Simulation summary

r²SCAN with HSE06 band edges run on Ca5Ge3O11 (P-1), Sb_Ge defect, lattice site 2i, frac. coords [0.21, 0.21, 0.02] finished: emission width at 300 K (hole capture at charge -1) = 0.69 eV
r²SCAN with HSE06 band edges run on lanthanum oxyorthosilicate (La2SiO5) (P2_1/c), La_i defect finished: emission width at 300 K (hole capture at charge +2) = 0.55 eV
r²SCAN with HSE06 band edges run on O6SnTi2 (P-31m), Al_Ti defect (remark: further charges may be stable) finished: emission width at 300 K (electron capture at charge 0) = 0.65 eV
r²SCAN with HSE06 band edges run on Cr2GaO8Rb (C2/m), Cr_Ga defect (remark: further charges may be stable) finished: emission width at 300 K (electron capture at charge +1) = 0.58 eV
r²SCAN with HSE06 band edges run on ordered LiTa0.125Nb0.875O3 (R3), N_O defect, site multiplicity 9, Wyckoff letter b, coordinates 0.15, 0.67, 0.72 finished: emission width at 300 K (electron capture at charge 0) = 0.72 eV
r²SCAN with HSE06 band edges run on BaO8TeV2 (P2_1/c), Va_O defect, 4e site (0.37, 0.54, 0.95) (remark: further charges may be stable) finished: emission width at 300 K (hole capture at charge +1) = 0.59 eV
r²SCAN with HSE06 band edges run on Li2Se4SnZn (Pc), Al_Sn defect finished: emission width at 300 K (electron capture at charge 0) = 0.47 eV
r²SCAN with HSE06 band edges run on burpalite (CaF2Na2O7Si2Zr), Al_Si defect, 4e site (0.35, 0.62, 0.83) (remark: further charges may be stable) finished: emission width at 300 K (electron capture at charge 0) = 0.84 eV